Computed values

A-type yttrium oxide (P-3m1), P_O (6-fold site), site fraction 1/27 by r²SCAN → net magnetic moment of the simulation cell (spin only) 1 Bohr magnetons, highest spin moment of any atom 0.559 Bohr magnetons
MgSnC2O6 (R-3), Al_C, site fraction 1/14 by AM05 → net magnetic moment of the simulation cell (spin only) 1 Bohr magnetons, highest spin moment of any atom 0.138 Bohr magnetons
Sr2Mn2OSe2F2 (I4/mmm), S_Se, site fraction 1/8 by r2SCAN+rVV10 → net magnetic moment of the simulation cell (spin only) 0.000 Bohr magnetons, highest spin moment of any atom 4.134 Bohr magnetons
beta-NaFeO2-type magnesium silicon nitride, Mo_Si, site fraction 1/8 by PBEsol+SOC → net magnetic moment of the simulation cell (spin only) 1.998 Bohr magnetons, highest spin moment of any atom 1.448 Bohr magnetons, largest magnitude of the atomic orbital moment μ_L 0.057 Bohr magnetons
rocksaline MgMoN2, Cr_Mg, site fraction 1/8 by PBEsol+SOC → net magnetic moment of the simulation cell (spin only) 4 Bohr magnetons, highest spin moment of any atom 3.107 Bohr magnetons, largest magnitude of the atomic orbital moment μ_L 0.024 Bohr magnetons
V3MnO8 (C2), Va_V^{×} (site 2 of 2), supercell size: 24 atoms by HISS (remark: not the ground state) → net magnetic moment of the simulation cell (spin only) 7 Bohr magnetons, highest spin moment of any atom 2.644 Bohr magnetons
scandium oxyorthosilicate (Sc2SiO5) (I41/amd), Vac_Si^{×}, supercell size: 32 atoms by BEEF-vdW → net magnetic moment of the simulation cell (spin only) 4.001 Bohr magnetons, highest spin moment of any atom 0.705 Bohr magnetons
BaPb2Ti3O9 (Pm), Vac_O^{×} (site 4 of 9), supercell size: 30 atoms by LDA (remark: doubtful) → net magnetic moment of the simulation cell (spin only) 0.457 Bohr magnetons, highest spin moment of any atom 0.066 Bohr magnetons